DFT results

Compound; Symmetry; Case; Theory; Remark; Result
EI fragmentation of gaseous Co(OH) to Co⁺ (Co(OH) + e⁻ → Co⁺ + OH + 2e⁻); -; -; r²SCAN-D4//ωB97X-D3(BJ); not checked against measurements; 0 K thermochemical limit for the reaction 11.57 eV
Pt on Pd's site in free-standing monolayer PdS2 (pentagonal); -; -; r²SCAN+rVV10; "a lower bound, as the guest's own compounds aren't counted; not checked against measurements"; "neutral dopant formation energy in S-rich conditions with fcc Pt as the dopant reference -0.76 eV; neutral dopant formation energy in Pd-rich conditions with fcc Pt as the dopant reference -0.12 eV"
bare C54-phase TiSi₂(001); -; "reaction BuSH → SBu* + H* (by S-H scission; BuSH = butanethiol), 1.57 nm² cell"; r²SCAN+rVV10; "this method missed its lab check on barriers; the slab has a lower form"; "activation barrier from the adsorbed state 0.30 eV; transition-state energy relative to the separated reactants -1.14 eV"
Sr₃Sn₅; Cmcm, #63; r2SCAN structure, axes b < a < c; r²SCAN + Boltzmann transport with a constant mean free path; not checked against measurements; "transverse ordinary magnetoresistance Δρ/ρ_0 (three-axis mean, B × mean free path = 100 T·nm) 3.4 %; transverse ordinary magnetoresistance Δρ/ρ_0 (three-axis mean, B × mean free path = 1000 T·nm) 87 %; orbital LMR at B × MFP = 100 T nm (mean of three axes) 1.8 %; orbital LMR at B × MFP = 1000 T nm (mean of three axes) 33 %"
interstitial Na in amorphous TiO₂; -; charge +1, Fermi level at mid-gap, mean over cells' lowest sites; PBEsol on r²SCAN geometries; "not checked against measurements; a learned potential made the glass"; "E_sol vs. bulk Na -3.08 eV; dissolution energy with respect to a free Na atom -4.23 eV"
amorphous In-Zn mixed oxide with a molar In-to-Zn ratio of 1:3; -; "In atom (bonded to 6 O; 2.60 Å from the defect) at interstitial H (charge -1; as a hydroxyl; nearest metals Zn at 2.2 Å, Zn at 2.4 Å, Zn at 2.4 Å, In at 2.6 Å and Zn at 2.7 Å)"; HSE06 on r²SCAN geometries; "such values missed their lab check, which had only other elements; a learned potential made the glass; it may ionize in a larger cell; metals trap two of the electrons, and in HSE06 such forms are almost never as stable as charge +1; includes a lasting rearrangement of the glass; the sign means little, as η is near 1"; ¹¹⁵In quadrupolar coupling constant C_Q 223 MHz
elementary step CHOH* → COH* + H* at the Co/Si-terminated (110) surface of CoSi₂; -; -; harmonic transition-state theory on optB88-vdW//rev-vdW-DF2; the same calculation in rev-vdW-DF2 missed its lab check on barriers; "200 °C forward rate constant, log10(k/s⁻¹) 2.7; 300 °C forward rate constant, log10(k/s⁻¹) 4.5; 400 °C forward rate constant, log10(k/s⁻¹) 5.8; 300 °C reverse rate constant per site at unit coverages, log10(k/s⁻¹) 7.8"
the gas-phase ion-pair formation e⁻ + RuI4 → RuI3⁺ + I⁻ + e⁻; -; -; r²SCAN-D4//ωB97X-D3(BJ); "not checked against measurements; a ground state's spin is unsure"; 0 K thermochemical limit for the reaction 7.03 eV
gaseous As(OH); -; name: hydroxoarsenic; ωB97M-V without VV10//ωB97X-D3(BJ); -; electric dipole moment 1.37 D
reaction MoCp(CO)(NO)* → MoCp(NO)* + CO* on Mo(110); -; -; RPBE//rev-vdW-DF2; the top lies below the separated reactants or products; reaction barrier measured from the adsorbed reactant 0.69 eV
gas-phase dissociative ionization e⁻ + ZnMe → Zn + CH3⁺ + 2 e⁻; -; -; r²SCAN-D4//ωB97X-D3(BJ); not checked against measurements; 0 K thermochemical limit for the reaction 10.85 eV
reaction of IrF₆ with CH₃OH to form Ir(CH₃O)F₅ and HF in the gas phase; -; -; PW6B95-D3(BJ)//ωB97X-D3(BJ); "the same calculation in ωB97M-V missed its lab check on activation energies; strong spin-orbit coupling is left out"; enthalpic barrier on the quartet potential energy surface at 298 K with respect to infinitely separated reactants 84.4 kJ/mol
interstitial F at the Σ5 (210)[001] symmetric tilt grain boundary in CsCl-type NiAl; -; most stable site, one solute atom per 0.73 nm²; DFT (r2SCAN); -; "shortest F-Al distance from the solute 1.90 angstrom; shortest F-Ni distance from the solute 2.55 angstrom; Bader charge of the F solute -1.09 e; Voronoi volume of the F solute 10.9 Å3"
WO(NH₂)₂ + O⁻ channel of DEA to gaseous WO₂(NH₂)₂; -; -; r²SCAN-D4//ωB97X-D3(BJ); not checked against measurements; 0 K thermochemical limit for the reaction 6.02 eV
BN; F-43m; C on N's site next to O on N's site, in its lowest form at each charge; hybrid DFT (HSE06); not checked against measurements; "E(+/0) - E_VBM 0.27 eV; dε(+1/0)/dP, referenced to the VBM -2 meV/GPa; pressure coefficient of the (+1/0) transition level relative to the conduction band, as depth below the CBM 5 meV/GPa"
bilayer of MoSSe (S-Mo-Se from the bottom) on MoSSe (Se-Mo-S from the bottom) in AbA CbC stacking; -; sites lettered from the bottom, anions in capitals; DFT-LDA; not checked against measurements; "relative stacking energy (AbA BaB set to zero) 14.84 meV per unit cell; vdW gap d_vdW (atomic plane to atomic plane) 2.884 angstrom; in-plane rigid-layer mode frequency 19.4 cm⁻¹; interlayer breathing mode frequency in the rigid-layer approximation 29.4 cm⁻¹"
amorphous InGaZnO4; -; mean spectrum of 8 random O atoms, defect-free, quenched sample 3, 1 eV broadening, energy scale calibrated to ZnO's measured peak; r²SCAN with half a core hole; "not checked against measurements; a learned potential made the glass"; "O K-edge absorption cross section at the 1st of 2 peaks 0.98 Mb; O K-edge XANES peak height (absolute cross section, 2nd of 2 peaks) 0.95 Mb"
low-k OSG hydrolysis in water with NH₃ assisting (cluster Si(OH)₃-CH₃, Si-C bond broken); -; 3 further explicit waters, etchant at 1 mol/L, associative path; ωB97M-V/SMD//B3LYP-D4; this method missed its lab check; "Gibbs free energy of the reactant complex relative to the separated reactants at 25 °C 14.2 kJ/mol; first transition-state free energy with respect to infinitely separated reactants (silicon–oxygen bond formation and hydrogen transfer, 25 °C) 69.4 kJ/mol; Gibbs free energy of the intermediate (adduct) relative to the separated reactants at 25 °C 67.7 kJ/mol; Gibbs energy at 25 °C of the second transition state, where the Si–C bond is cleaved and hydrogen is transferred, referenced to infinitely separated reactants 162.6 kJ/mol; relative Gibbs energy of the post-reaction complex (25 °C, separated reactants as zero) -70.3 kJ/mol"
amorphous SiO₂ with 4.1×10¹⁴ OH/cm²; -; reaction O-H* + Ru(EtCp)(dmpd) → O-Ru(EtCp)* + Hdmpd (Ru(EtCp)(dmpd) = (2,4-dimethylpentadienyl)(ethylcyclopentadienyl)ruthenium), 1.45 nm² cell, gas at 10 Pa; transition-state theory on r²SCAN+rVV10; "not checked against measurements; one patch of a glass that a learned potential made; the slab has a lower form"; "Arrhenius activation energy for desorption of the gaseous product at 250 °C 1.76 eV; log₁₀ of the Arrhenius prefactor for desorption of the gaseous reaction product, in s⁻¹, at 250 °C 19.6; lg(k_des/s⁻¹) for gaseous product desorption, T = 250 °C 2.7"
wurtzite AlN with Gd on 16.7% of the cation sites; -; (0001) film at +1% biaxial strain, one quasi-random Al40Gd8N48 cell, single domain; DFT (r2SCAN); not checked against measurements; "piezoelectric constant e33 1.73 C/m2; piezoelectric constant e31 -0.61 C/m2; piezoelectric constant e15 -0.32 C/m2; e31,f -1.28 C/m2"
HCOO(a) → CO₂(a) + H(a) on the Cu(111) facet; -; -; optB88-vdW//rev-vdW-DF2; the same calculation in rev-vdW-DF2 missed its lab check; reaction barrier measured from the adsorbed reactant 1.14 eV
disordered RuO2 layer on Ru(0001), with 3.8 OH per nm² (a model of ruthenium's native oxide); -; WF6 adsorbed, 1.57 nm² cell; rev-vdW-DF2//r²SCAN+rVV10; "not checked against measurements; includes a rearrangement of the surface; its electronic state is in doubt; one patch of a glass that a learned potential made"; adsorption energy of the intact molecule, negative when bound -0.82 eV
amorphous In-Ga mixed oxide with a molar In-to-Ga ratio of 3:1; -; O atom (neighbours Ga at 1.82 Å (which has 4 O), Ga at 1.91 Å (5 O), In at 2.15 Å (6 O)), defect-free, quenched sample 4; LAK ΔSCF on r²SCAN geometries; "not checked against measurements; a learned potential made the glass"; oxygen 1s core-level binding energy minus its mean value in the film without defects -0.31 eV
dissociative ionization of gaseous BH₃(PH₃) to BH₃⁺ + PH₃ + 2e⁻ by electron impact; -; -; PBE0-D3(BJ)//ωB97X-D3(BJ); not checked against measurements; 0 K thermochemical limit for the reaction 12.90 eV